Calculated properties

A Zn-on-Sn substitution (next to 6 In and 6 Sn) in In₇Sn₅ in Pmm2 (site fraction 1/15) was studied in HSE, where its near-Fermi-level density of states (DOS, window half-width ≈ 0.4 eV) equals 0.410 states/eV per atom. A neutral Sn antisite on the Hf site in HfSnS₂Te₂ in P-3m1 (24 atoms/cell) was studied in optB88-vdW, where its near-Fermi-level density of states (DOS, window half-width ≈ 0.4 eV) equals 0.299 states/eV per atom. ZrTi₂VS₈ in P-1 was studied in LDA, where its near-Fermi-level density of states (DOS, window half-width ≈ 0.4 eV) equals 0.406 states/eV per atom, its spin polarization near the Fermi level equals 53.33 % and its largest atomic spin magnetic moment equals 1.137 μB. Within LDA (VWN), a neutral Fe-site vacancy (site 1 of 4) in Fe₁₅Pd in Pm-3m (32 atoms/cell) is found to have a near-Fermi-level density of states (DOS, window half-width ≈ 0.4 eV) of 1.086 states/eV per atom, a spin polarization near the Fermi level of -0.88 %, a total magnetization of the cell of 71.1 μB and a largest atomic spin magnetic moment of 2.582 μB. A neutral Ge-site vacancy in BaYCu₂Ge₂ in P-3m1 (24 atoms/cell) was studied in optB88-vdW, where its near-Fermi-level density of states (DOS, window half-width ≈ 0.4 eV) equals 0.426 states/eV per atom. A neutral Mo antisite on the Ti site (site 3 of 4) in Ti₂MoC₂Si in P3m1 (48 atoms/cell) was studied in GGA-PBEsol, where its near-Fermi-level density of states (DOS, window half-width ≈ 0.4 eV) equals 0.422 states/eV per atom. Within rVV10, a neutral Ta-site vacancy (site 1 of 2) in Ta₃RuSe₈ in Cm (24 atoms/cell) (remark: doubtful: it relaxed to a cell whose proportions differ from the given one's by over 8%) is found to have a near-Fermi-level density of states (DOS, window half-width ≈ 0.4 eV) of 0.632 states/eV per atom. In₃Se₄ in R-3m was studied in HSE12s, where its near-Fermi-level density of states (DOS, window half-width ≈ 0.4 eV) equals 0.153 states/eV per atom. Within HSE, a Pb-on-In substitution in Mg₃Au₂In in Pmc2₁ (site fraction 1/4) is found to have a near-Fermi-level density of states (DOS, window half-width ≈ 0.4 eV) of 0.252 states/eV per atom. A neutral In vacancy in Hf6PtIn2 in P-62m (27-atom cell) was studied in HSE, where its near-Fermi-level density of states (DOS, window half-width ≈ 0.4 eV) equals 0.615 states/eV per atom. Sr₂IrPt₃Ge₄ in P-4m2 was studied in r²SCAN, where its near-Fermi-level density of states (DOS, window half-width ≈ 0.4 eV) equals 0.422 states/eV per atom. FePd₆In in P4/mmm was studied in optPBE-vdW, where its near-Fermi-level density of states (DOS, window half-width ≈ 0.4 eV) equals 0.839 states/eV per atom, its spin polarization near the Fermi level equals -20.46 % and its largest atomic spin magnetic moment equals 3.208 μB.